First-principles data

According to r²SCAN+rVV10, the (11-20) surface of ZnHgTe2 in R3m (9.0 Å film) has an electron affinity χ of 3.88 eV.